First-principles data

When a surface O atom (bonded to H and Si, and to Hf of the adsorbate; 0.1 Å above the adsorbate-free surface's top heavy atom) beside the adsorbed product of the step O-Hf(NEtMe)2(OH)* + H2O → O-Hf(NEtMe)(OH)2* + HNEtMe (earlier: Hf(NEtMe)4 binds at O-H and loses NEtMe as HNEtMe, then H2O replaces the grafted group's NEtMe with OH, releasing HNEtMe) on α-cristobalite SiO2(101) with 4.9 single silanols per nm² (coverage 0.61 per nm²) is calculated with r2SCAN ΔSCF on r2SCAN+rVV10 geometries (remark: its lab check passed, but had no case like this; the product may have lower forms), the O 1s core-electron binding energy (CEBE) from the adsorbate-free substrate's vacuum level on a scale anchored to one measured line is 539.48 eV, the binding energy offset of the oxygen 1s photoemission peak from the substrate's own peak is 1.51 eV, the initial-state part of BE(O 1s) − BE(substrate O 1s) is 1.23 eV and the final-state (screening) contribution to the O 1s binding energy shift from the substrate line is 0.28 eV.